{"compound": "α-quartz SiO2(0001) with 9.7 geminal silanols per nm², Cl-substituted at 9.7 OH sites per nm²", "system": "one impact of a neutral 25 eV Ar atom, θi = 0°, b = 1.93 Å from Cl at +0.7 Å and 0.54 Å from O at −1.4 Å relative to the top, T_slab = 0 K", "method": "RPBE on r2SCAN geometries", "remark": "not checked against measurements; a longer run might end differently; one trajectory, not a mean; too near zero to tell its sign", "net reaction energy of the Ar impact, relaxed slab with Ar and all ejecta at rest, against the untouched slab and free projectile [eV]": -0.01}
{"compound": "unpassivated a-InGaZnO4", "system": "one impact of a neutral 25 eV Cl atom, normal incidence, impact line 0.86 Å from an O atom 2.0 Å below the top and 1.02 Å from a Zn atom 2.0 Å below the top, slab at 0 K", "method": "r2SCAN+rVV10 on r2SCAN geometries", "remark": "not checked against measurements; one trajectory, not a mean; a learned potential made the glass", "net reaction energy of the Cl impact, relaxed slab with Cl and all ejecta at rest, against the untouched slab and free projectile [eV]": 2.53}
{"compound": "hydroxylated monoclinic HfO2(001), with 7.6 bridging OH per nm², after adding 7.6 HF per nm²", "system": "one impact of a neutral 25 eV Ar atom, θi = 0°, b = 1.80 Å from H at +0.1 Å and 0.96 Å from F at −0.9 Å relative to the top, T_slab = 0 K", "method": "DFT (r2SCAN)", "remark": "not checked against measurements; a longer run might end differently; one trajectory, not a mean", "net impact-induced energy change after slab relaxation, counting departed species at rest and taking the unimpacted slab plus free projectile as zero [eV]": 3.67}
{"compound": "unpassivated a-Al2O3", "system": "one impact of a neutral 15 eV Ar atom, normal incidence, impact line 0.79 Å from an O atom 0.6 Å below the top and 0.88 Å from an Al atom 1.2 Å below the top, slab at 0 K", "method": "DFT (r2SCAN)", "remark": "not checked against measurements; one trajectory, not a mean; a learned potential made the glass", "net impact-induced energy change after slab relaxation, counting departed species at rest and taking the unimpacted slab plus free projectile as zero [eV]": 1.44}